[r2SCAN+rVV10] C12H8O2N4 in C2/m, monoclinic: hole effective mass at 5° from the a axis = 1.4 m_e, hole eff. mass (b direction) = 3.2 m_e, hole effective mass at 5° from the normal to the ab plane = 9.6 m_e
[r2SCAN+rVV10] FeTm6Sb2 in P-62m, hexagonal: size of the spin moment μS per iron atom with spin-orbit interaction, neglecting 4f moments = 2.40 μB, total spin moment without the 4f contribution (with SOC) = 0.71 μB per formula unit
[r²SCAN] V3C in Cmcm, orthorhombic: ρ × λ (worst axis) = 13.7 ×10⁻¹⁶ Ω m²
[r²SCAN] La4MnZn in C2/m: La-5d N(EF) per eV per La atom = 1.03, La-4f N(EF) per eV per La atom = 0.11, Mn-3d N(EF) per eV per Mn atom = 0.57, Zn-3d N(EF) per eV per Zn atom = 0.016
[r²SCAN] Co3K2S4 in Fmmm, orthorhombic: elastic constant C44 = 5.8 GPa, elastic constant C55 = 13.4 GPa, elastic constant C66 = 23.9 GPa
[r²SCAN] Pb2CmSbO6 in C2/c, monoclinic, 121Sb Mössbauer spectrum: Sb isomer shift δ (vs. InSb) = 7.93 mm/s, Sb Mössbauer quadrupole coupling constant e²qQ = -1.70 mm/s, main component Vzz of the EFG tensor at Sb = 3.88 ×10²¹ V/m², EFG asymmetry parameter η at the Sb site = 0.28
[r2SCAN+rVV10] BaSrCa2Se4 in P2/m: volume per atom = 29.4 Å^3/atom
[r2SCAN+rVV10] CaH4I2O10·4H2O in C2/c: size of the I NMR quadrupolar coupling CQ = 232 MHz, highest pure quadrupole resonance frequency of iodine = 63.5 MHz